## SmPdSb2 (P4/nmm)
DFT (r2SCAN) results
colour CIELAB (L*): 73
colour CIELAB (a*): 10
colour CIELAB (b*): -1
colour CIELAB (C*): 10

## orthorhombic CrMnFe2 (Immm)
DFT (r2SCAN) results
field gradient Vzz (Cr): 2.36 ×10²¹ V/m²
field gradient's asymmetry (Cr): 0.89
quadrupole coupling size (Cr): 8.57 MHz
highest NQR line (Cr): 4.82 MHz
field gradient Vzz (Mn): -4.44 ×10²¹ V/m²
field gradient's asymmetry (Mn): 0.71

## tetragonal Pd12Au3Ge (P4/mmm)
DFT (r2SCAN) results
magnetisation: 0.021 T
spin polarisation at Fermi level: -8 %

## orthorhombic ScAgZnSn (Pmmm)
DFT (r2SCAN) results
volume: 19.2 Å³/atom

## monoclinic Li4AgCl6 (Cc)
DFT (r2SCAN) results
electrons per atom (filled shells, Ag 4d): 9.5
band centre from the valence band top (filled shells, Ag 4d): -3.09 eV
electrons per atom (filled shells, Cl 3p): 5.7
band centre from the valence band top (filled shells, Cl 3p): -1.97 eV

## cubic MgPdCuAl (F-43m)
DFT (r2SCAN) results
nearest neighbours (Mg–Cu): 2.65 Å
nearest neighbours (Mg–Pd): 2.65 Å
nearest neighbours (Pd–Al): 2.65 Å

## TlBr3 (C2/m)
r2SCAN+rVV10 results
elastic constant (C44): 5.9 GPa
elastic constant (C55): 5.9 GPa
elastic constant (C66): 7.8 GPa
elastic constant (C15): 1.4 GPa
elastic constant (C25): -2.1 GPa
elastic constant (C35): -0.3 GPa

## hexagonal Nb4AuSnC2 (P-6m2)
DFT (r2SCAN) results
formation energy: -0.48 eV/atom

## Pt2Ga13 (P-1)
DFT (r2SCAN) results
mean Bader basin volume (Pt): 22.7 Å³
mean Bader basin volume (Ga): 17.4 Å³

## monoclinic IrPd2Bi4 (C2/m)
DFT (r2SCAN) results
states at Fermi level with spin-orbit coupling: 0.42 per eV per atom

## BaMgAg2Zn2 (P-3m1)
DFT (r2SCAN) results
field gradient Vzz (Ba): -8.61 ×10²¹ V/m²
field gradient's asymmetry (Ba): 0.00
quadrupole coupling size (Ba): 49.1 MHz
highest NQR line (Ba): 24.6 MHz
field gradient Vzz (Mg): 0.97 ×10²¹ V/m²
field gradient's asymmetry (Mg): 0.00

## rhombohedral CaPd4ZnSb2 (R-3m)
DFT (r2SCAN) results
mean Bader basin volume (Ca): 14.5 Å³
mean Bader basin volume (Pd): 20.0 Å³
mean Bader basin volume (Zn): 11.1 Å³
mean Bader basin volume (Sb): 23.8 Å³

## trigonal Sc3CuGa2 (P-3m1)
DFT (r2SCAN) results
field gradient Vzz (Cu): 0.27 ×10²¹ V/m²
field gradient's asymmetry (Cu): 0.00
quadrupole coupling size (Cu): 1.44 MHz
highest NQR line (Cu): 0.718 MHz

## monoclinic Y5Se5S2 (C2/m)
r2SCAN+rVV10 results
wavelength (dip in reflectance): 720 nm
reflectance (dip in reflectance): 14 %

## LaAg2Au2 (I4/mmm)
DFT (r2SCAN) results
unscreened plasma energy of free electrons: 4.85 eV
least unscreened plasma energy over polarisations: 4.37 eV
lowest plasmon: 8.10 eV
plasmonic quality −ε1/ε2 at 633 nm: 0.37
sunlight absorbed by an opaque piece: 35 %
daylight through a 10 nm film: 39 %

## triclinic WNCl3 (P-1)
r2SCAN+rVV10 shifted to the HSE06 gap results
onset of direct absorption at 1 per μm: 2.94 eV
calculated onset above band gap: 0.11 eV
onset of direct absorption at 10 per μm: 3.09 eV
direct absorption at 589 nm: 0.00 per μm
efficiency of an ideal solar cell 0.5 μm thick by direct absorption: 5.3 %